r2SCAN+rVV10 with HSE06 band edges gives the nickel oxide (100) (Fm-3m)/Cu2CdGeTe4(001) (I-42m) heterointerface a valence offset (film less substrate) of -1.63 eV and a conduction offset (film less substrate) of 2.47 eV.
r2SCAN+rVV10 with HSE06 band edges gives F-43m TiPtGe(110) on Pm-3m BaSnO3(110) a valence offset (film less substrate) of 2.81 eV and a conduction offset (film less substrate) of 1.73 eV.
r2SCAN+rVV10 with HSE06 band edges gives the lanthanum lutetium oxide (100) (Pnma)/copper gallium diselenide (110) (I-42d) heterointerface a valence offset (film less substrate) of -2.28 eV and a conduction offset (film less substrate) of 2.91 eV.
r2SCAN+rVV10 with HSE06 band edges gives P4mm BaTiO3(100) on Cmme Pb2OClF(010) a valence offset (film less substrate) of -0.0903 eV and a conduction offset (film less substrate) of -0.142 eV.
r2SCAN+rVV10 with HSE06 band edges predicts that the aluminum antimonide (110) (F-43m)/barium calcium tungstate (112) (I4/m) heterointerface has a valence offset (film less substrate) of 3.42 eV and a conduction offset (film less substrate) of 0.728 eV.
r2SCAN+rVV10 with HSE06 band edges predicts that the aluminum fluoride (0001) (R-3c)/molybdenum disulfide (0001) (P63/mmc) heterointerface has a valence offset (film less substrate) of -8.82 eV and a conduction offset (film less substrate) of 0.481 eV.
r2SCAN+rVV10 with HSE06 band edges predicts that the InGaSb2(100) (P-4m2) [zincblende (110)]/scandium chloride (0001) (R-3) heterointerface has a valence offset (film less substrate) of 4.48 eV and a conduction offset (film less substrate) of -0.558 eV.
r2SCAN+rVV10 with HSE06 band edges gives the calcium zirconate (001) (Pnma)/tin dioxide (100) (P42/mnm) heterointerface a valence offset (film less substrate) of -0.340 eV and a conduction offset (film less substrate) of 2.44 eV.
r2SCAN+rVV10 with HSE06 band edges predicts that I-42d AgAlS2(101) on I-42d AgGaS2(101) has a valence offset (film less substrate) of -0.314 eV and a conduction offset (film less substrate) of 0.607 eV.
r2SCAN+rVV10 with HSE06 band edges predicts that Cmc21 K2Se3(110) on Pnma GeS(100) has a valence offset (film less substrate) of -0.0809 eV and a conduction offset (film less substrate) of -0.286 eV.
r2SCAN+rVV10 with HSE06 band edges gives the yttrium tantalate (11-1) (P2/c)/barium trisulfide (001) (P-421m) heterointerface, fit 2 a valence offset (film less substrate) of -1.90 eV and a conduction offset (film less substrate) of 1.28 eV.
r2SCAN+rVV10 with HSE06 band edges predicts that the gallium selenide (0001) (P-6m2)/magnesium selenide (100) (Fm-3m) heterointerface has a valence offset (film less substrate) of 0.0139 eV and a conduction offset (film less substrate) of -0.742 eV.
r2SCAN+rVV10 with HSE06 band edges gives the magnesium fluoride (110) (P42/mnm)/aluminum antimonide (110) (F-43m) heterointerface a valence offset (film less substrate) of -6.72 eV and a conduction offset (film less substrate) of 1.36 eV.
r2SCAN+rVV10 with HSE06 band edges predicts that P3121 BaZnO2(0001) on R-3m CuInO2(01-12), fit 2 has a valence offset (film less substrate) of -0.895 eV and a conduction offset (film less substrate) of 1.40 eV.
r2SCAN+rVV10 with HSE06 band edges predicts that Cmcm CsCuO(110) on P63/mmc WSe2(0001) has a valence offset (film less substrate) of 0.782 eV and a conduction offset (film less substrate) of 1.55 eV.
r2SCAN+rVV10 with HSE06 band edges gives the silica(001) (I-42d)/Mg2NF(001) (I41/amd) heterointerface a valence offset (film less substrate) of -3.81 eV and a conduction offset (film less substrate) of 0.342 eV.